First-principles data

According to rev-vdW-DF2, cyclo-CH(CH$_2$CH$_3$)CH$_2$CH$_2$CH$_2$CH$_2$CH$_2$ adsorbed on Ru(10$\bar{1}$5) (remark: this method missed its lab check on binding energies) has a ΔG$_{ads}$ (harmonic approximation, 200 °C, 10 Pa) of 0.09 eV, a ΔG$_{ads}$ (harmonic approximation, 300 °C, 10 Pa) of 0.35 eV and a ΔG$_{ads}$ (harmonic approximation, 400 °C, 10 Pa) of 0.62 eV.
According to rev-vdW-DF2, SiF$_3$N(CH$_3$)$_2$ adspecies on the Si termination of tetragonal MoSi$_2$(112) (remark: this method missed its lab check on binding energies) has a ΔG$_{ads}$ (harmonic approximation, 200 °C, 10 Pa) of 0.58 eV, a ΔG$_{ads}$ (harmonic approximation, 300 °C, 10 Pa) of 0.86 eV and a ΔG$_{ads}$ (harmonic approximation, 400 °C, 10 Pa) of 1.13 eV.
At the RPBE//rev-vdW-DF2 level, O$_3$* on Ir(211) (remark: the same calculation in rev-vdW-DF2 missed its lab check on binding energies; a stray imaginary mode, so a lower structure may lie near; some starts fell apart, so it may be short-lived) shows a ΔG$_{ads}$ (harmonic approximation, 200 °C, 10 Pa) of -1.81 eV, a ΔG$_{ads}$ (harmonic approximation, 300 °C, 10 Pa) of -1.58 eV and a ΔG$_{ads}$ (harmonic approximation, 400 °C, 10 Pa) of -1.36 eV.
At the rev-vdW-DF2 level, SiI$_4$ on Si-terminated Mo$_5$Si$_3$(110) (remark: this method missed its lab check on binding energies) shows a ΔG$_{ads}$ (harmonic approximation, 200 °C, 10 Pa) of -1.35 eV, a ΔG$_{ads}$ (harmonic approximation, 300 °C, 10 Pa) of -1.08 eV and a ΔG$_{ads}$ (harmonic approximation, 400 °C, 10 Pa) of -0.81 eV.
According to optB88-vdW//rev-vdW-DF2, Al(CH3)2Cp adsorbed on Al-terminated γ-TiAl(110) (remark: the same calculation in rev-vdW-DF2 missed its lab check on binding energies; some starts fell apart, so it may be short-lived) has a ΔG$_{ads}$ (harmonic approximation, 200 °C, 10 Pa) of 0.39 eV, a ΔG$_{ads}$ (harmonic approximation, 300 °C, 10 Pa) of 0.69 eV and a ΔG$_{ads}$ (harmonic approximation, 400 °C, 10 Pa) of 0.99 eV.
According to r2SCAN+rVV10//rev-vdW-DF2, CH$_3$CH$_2$OH* on W(110) (remark: the same calculation in rev-vdW-DF2 missed its lab check on binding energies) has a ΔG$_{ads}$ (harmonic approximation, 200 °C, 10 Pa) of 0.07 eV, a ΔG$_{ads}$ (harmonic approximation, 300 °C, 10 Pa) of 0.31 eV and a ΔG$_{ads}$ (harmonic approximation, 400 °C, 10 Pa) of 0.55 eV.
At the r2SCAN+rVV10//rev-vdW-DF2 level, AlH(N(CH3)2)2 adsorbed on Al-terminated RuAl(100) (remark: the same calculation in rev-vdW-DF2 missed its lab check on binding energies) shows a ΔG$_{ads}$ (harmonic approximation, 200 °C, 10 Pa) of -2.00 eV, a ΔG$_{ads}$ (harmonic approximation, 300 °C, 10 Pa) of -1.68 eV and a ΔG$_{ads}$ (harmonic approximation, 400 °C, 10 Pa) of -1.36 eV.
According to rev-vdW-DF2, H2O2 adsorbed on Ni(111) (remark: this method missed its lab check on binding energies) has a ΔG$_{ads}$ (harmonic approximation, 200 °C, 10 Pa) of 0.53 eV, a ΔG$_{ads}$ (harmonic approximation, 300 °C, 10 Pa) of 0.75 eV and a ΔG$_{ads}$ (harmonic approximation, 400 °C, 10 Pa) of 0.97 eV.
According to optB88-vdW//rev-vdW-DF2, adsorbed SiF$_2$ on Si-terminated C54-TiSi$_2$(111) (remark: the same calculation in rev-vdW-DF2 missed its lab check on binding energies) has a ΔG$_{ads}$ (harmonic approximation, 200 °C, 10 Pa) of -0.35 eV, a ΔG$_{ads}$ (harmonic approximation, 300 °C, 10 Pa) of -0.10 eV and a ΔG$_{ads}$ (harmonic approximation, 400 °C, 10 Pa) of 0.14 eV.
At the r2SCAN+rVV10//rev-vdW-DF2 level, SiI$_3$N(C(CH$_3$)(NCH$_3$))(CH$_3$) adsorbed on the mixed Ni/Si-terminated NiSi(111) surface (remark: the same calculation in rev-vdW-DF2 missed its lab check on binding energies; a lower, chelated state may have been missed; some starts fell apart, so it may be short-lived) shows a ΔG$_{ads}$ (harmonic approximation, 200 °C, 10 Pa) of 0.24 eV, a ΔG$_{ads}$ (harmonic approximation, 300 °C, 10 Pa) of 0.59 eV and a ΔG$_{ads}$ (harmonic approximation, 400 °C, 10 Pa) of 0.93 eV.
At the optB88-vdW//rev-vdW-DF2 level, MoOBr3 adsorbed on Mo/N-terminated β-Mo2N(001) (remark: the same calculation in rev-vdW-DF2 missed its lab check on binding energies) shows a ΔG$_{ads}$ (harmonic approximation, 200 °C, 10 Pa) of -4.06 eV, a ΔG$_{ads}$ (harmonic approximation, 300 °C, 10 Pa) of -3.75 eV and a ΔG$_{ads}$ (harmonic approximation, 400 °C, 10 Pa) of -3.43 eV.
According to rev-vdW-DF2, SiHBr$_3$(ads) on TiSi(210) (Si-term., b < c < a) (remark: this method missed its lab check on binding energies; some starts fell apart, so it may be short-lived) has a ΔG$_{ads}$ (harmonic approximation, 200 °C, 10 Pa) of -0.52 eV, a ΔG$_{ads}$ (harmonic approximation, 300 °C, 10 Pa) of -0.26 eV and a ΔG$_{ads}$ (harmonic approximation, 400 °C, 10 Pa) of 0.00 eV.
According to r2SCAN+rVV10//rev-vdW-DF2, CH$_2$CCH$_2$_ad on N-term. ε-TaN(10$\bar{1}$1) (remark: the same calculation in rev-vdW-DF2 missed its lab check on binding energies) has a ΔG$_{ads}$ (harmonic approximation, 200 °C, 10 Pa) of -2.49 eV, a ΔG$_{ads}$ (harmonic approximation, 300 °C, 10 Pa) of -2.20 eV and a ΔG$_{ads}$ (harmonic approximation, 400 °C, 10 Pa) of -1.92 eV.
At the r2SCAN+rVV10//rev-vdW-DF2 level, SiH2I2 adsorbed on Si-terminated tetragonal WSi2(112) (remark: the same calculation in rev-vdW-DF2 missed its lab check on binding energies) shows a ΔG$_{ads}$ (harmonic approximation, 200 °C, 10 Pa) of 0.63 eV, a ΔG$_{ads}$ (harmonic approximation, 300 °C, 10 Pa) of 0.88 eV and a ΔG$_{ads}$ (harmonic approximation, 400 °C, 10 Pa) of 1.14 eV.
According to RPBE//rev-vdW-DF2, CH$_3$OH* on Mo(321) (remark: the same calculation in rev-vdW-DF2 missed its lab check on binding energies) has a ΔG$_{ads}$ (harmonic approximation, 200 °C, 10 Pa) of 0.74 eV, a ΔG$_{ads}$ (harmonic approximation, 300 °C, 10 Pa) of 0.98 eV and a ΔG$_{ads}$ (harmonic approximation, 400 °C, 10 Pa) of 1.21 eV.
At the r2SCAN+rVV10//rev-vdW-DF2 level, Ni(CO)4 adsorbed on Al/Ni-terminated NiAl(110) (remark: the same calculation in rev-vdW-DF2 missed its lab check on binding energies) shows a ΔG$_{ads}$ (harmonic approximation, 200 °C, 10 Pa) of 0.50 eV, a ΔG$_{ads}$ (harmonic approximation, 300 °C, 10 Pa) of 0.76 eV and a ΔG$_{ads}$ (harmonic approximation, 400 °C, 10 Pa) of 1.02 eV.
According to r2SCAN+rVV10//rev-vdW-DF2, Al(EtCp)(CH3)2 adsorbed on Al/Ir-terminated IrAl(110) (remark: the same calculation in rev-vdW-DF2 missed its lab check on binding energies) has a ΔG$_{ads}$ (harmonic approximation, 200 °C, 10 Pa) of -2.04 eV, a ΔG$_{ads}$ (harmonic approximation, 300 °C, 10 Pa) of -1.68 eV and a ΔG$_{ads}$ (harmonic approximation, 400 °C, 10 Pa) of -1.33 eV.
According to optB88-vdW//rev-vdW-DF2, RuF₃* on mixed Ru/Si-terminated RuSi(110) (CsCl structure) (remark: the same calculation in rev-vdW-DF2 missed its lab check on binding energies) has a ΔG$_{ads}$ (harmonic approximation, 200 °C, 10 Pa) of -2.40 eV, a ΔG$_{ads}$ (harmonic approximation, 300 °C, 10 Pa) of -2.08 eV and a ΔG$_{ads}$ (harmonic approximation, 400 °C, 10 Pa) of -1.77 eV.
At the optB88-vdW//rev-vdW-DF2 level, F atom adsorbed on the Si-terminated NbSi$_2$(10$\bar{1}$2) surface (remark: the same calculation in rev-vdW-DF2 missed its lab check on binding energies) shows a ΔG$_{ads}$ (harmonic approximation, 200 °C, 10 Pa) of -4.10 eV, a ΔG$_{ads}$ (harmonic approximation, 300 °C, 10 Pa) of -3.88 eV and a ΔG$_{ads}$ (harmonic approximation, 400 °C, 10 Pa) of -3.67 eV.
According to r2SCAN+rVV10//rev-vdW-DF2, adsorbed cyclic CH$_2$CH$_2$CH$_2$CHCH on the Al$_3$Sc(111) surface exposing both Al and Sc (remark: the same calculation in rev-vdW-DF2 missed its lab check on binding energies) has a ΔG$_{ads}$ (harmonic approximation, 200 °C, 10 Pa) of 0.37 eV, a ΔG$_{ads}$ (harmonic approximation, 300 °C, 10 Pa) of 0.65 eV and a ΔG$_{ads}$ (harmonic approximation, 400 °C, 10 Pa) of 0.92 eV.
According to r2SCAN+rVV10//rev-vdW-DF2, SiH$_2$I$_2$* on Cu(111) (remark: the same calculation in rev-vdW-DF2 missed its lab check on binding energies; an adsorbate has partly split; some starts fell apart, so it may be short-lived) has a ΔG$_{ads}$ (harmonic approximation, 200 °C, 10 Pa) of -1.39 eV, a ΔG$_{ads}$ (harmonic approximation, 300 °C, 10 Pa) of -1.14 eV and a ΔG$_{ads}$ (harmonic approximation, 400 °C, 10 Pa) of -0.90 eV.
According to rev-vdW-DF2, adsorbed AlH(CH$_3$)$_2$ on Al-terminated θ-CuAl$_2$(001) (remark: this method missed its lab check on binding energies) has a ΔG$_{ads}$ (harmonic approximation, 200 °C, 10 Pa) of -0.23 eV, a ΔG$_{ads}$ (harmonic approximation, 300 °C, 10 Pa) of 0.02 eV and a ΔG$_{ads}$ (harmonic approximation, 400 °C, 10 Pa) of 0.28 eV.
According to r2SCAN+rVV10//rev-vdW-DF2, the chd ligand (1,3-cyclohexadiene) bound to the Rh(211) surface (chd: 1,3-cyclohexadiene) (remark: the same calculation in rev-vdW-DF2 missed its lab check on binding energies; the slab's lower magnetic state isn't used) has a ΔG$_{ads}$ (harmonic approximation, 200 °C, 10 Pa) of -1.98 eV, a ΔG$_{ads}$ (harmonic approximation, 300 °C, 10 Pa) of -1.70 eV and a ΔG$_{ads}$ (harmonic approximation, 400 °C, 10 Pa) of -1.43 eV.
At the optB88-vdW//rev-vdW-DF2 level, AlH$_2$(Me-amd) on Al/Rh-terminated RhAl(110) (Me-amd: N,N'-dimethylacetamidinate) (remark: the same calculation in rev-vdW-DF2 missed its lab check on binding energies) shows a ΔG$_{ads}$ (harmonic approximation, 200 °C, 10 Pa) of -1.92 eV, a ΔG$_{ads}$ (harmonic approximation, 300 °C, 10 Pa) of -1.65 eV and a ΔG$_{ads}$ (harmonic approximation, 400 °C, 10 Pa) of -1.38 eV.
According to RPBE//rev-vdW-DF2, Al(N(CH$_3$)$_2$)3 adsorbed on a (110)-oriented, aluminum-terminated Al$_3$Ti substrate (remark: the same calculation in rev-vdW-DF2 missed its lab check on binding energies) has a ΔG$_{ads}$ (harmonic approximation, 200 °C, 10 Pa) of 0.64 eV, a ΔG$_{ads}$ (harmonic approximation, 300 °C, 10 Pa) of 0.96 eV and a ΔG$_{ads}$ (harmonic approximation, 400 °C, 10 Pa) of 1.28 eV.
At the rev-vdW-DF2 level, SiH3OCH(CH2N(CH3)2)(CH3) adsorbed on Ni-terminated δ-Ni2Si(100) (axes b < a < c) (remark: this method missed its lab check on binding energies; some starts fell apart, so it may be short-lived) shows a ΔG$_{ads}$ (harmonic approximation, 200 °C, 10 Pa) of -1.58 eV, a ΔG$_{ads}$ (harmonic approximation, 300 °C, 10 Pa) of -1.27 eV and a ΔG$_{ads}$ (harmonic approximation, 400 °C, 10 Pa) of -0.95 eV.
According to rev-vdW-DF2, SiI$_3$CH$_3$ on Si-terminated TaSi$_2$(10$\bar{1}$2) (remark: this method missed its lab check on binding energies) has a ΔG$_{ads}$ (harmonic approximation, 200 °C, 10 Pa) of 0.68 eV, a ΔG$_{ads}$ (harmonic approximation, 300 °C, 10 Pa) of 0.95 eV and a ΔG$_{ads}$ (harmonic approximation, 400 °C, 10 Pa) of 1.22 eV.
At the rev-vdW-DF2 level, iPr-dad adsorbed on Si-terminated NiSi2(111) (iPr-dad: 1,4-diisopropyl-1,4-diazabutadiene) (remark: this method missed its lab check on binding energies) shows a ΔG$_{ads}$ (harmonic approximation, 200 °C, 10 Pa) of -1.14 eV, a ΔG$_{ads}$ (harmonic approximation, 300 °C, 10 Pa) of -0.84 eV and a ΔG$_{ads}$ (harmonic approximation, 400 °C, 10 Pa) of -0.53 eV.
According to r2SCAN+rVV10//rev-vdW-DF2, HCN on Si-terminated Mo$_3$Si(110) (remark: the same calculation in rev-vdW-DF2 missed its lab check on binding energies) has a ΔG$_{ads}$ (harmonic approximation, 200 °C, 10 Pa) of -0.31 eV, a ΔG$_{ads}$ (harmonic approximation, 300 °C, 10 Pa) of -0.04 eV and a ΔG$_{ads}$ (harmonic approximation, 400 °C, 10 Pa) of 0.22 eV.
At the rev-vdW-DF2 level, PF3 adsorbed on Co/Si-terminated CoSi2(110) (remark: this method missed its lab check on binding energies) shows a ΔG$_{ads}$ (harmonic approximation, 200 °C, 10 Pa) of -0.18 eV, a ΔG$_{ads}$ (harmonic approximation, 300 °C, 10 Pa) of 0.07 eV and a ΔG$_{ads}$ (harmonic approximation, 400 °C, 10 Pa) of 0.32 eV.